DFT results

| Formula | Space group | Case | Functional | Frequency of the lowest Γ-point optical mode (negative values denote imaginary frequencies) [1/cm] |
|---|---|---|---|---|
| NbTaGe | Fmmm | under uniaxial strain of +1% in the [001] direction | SevenNet-0 (machine-learned potential) | 60.96 |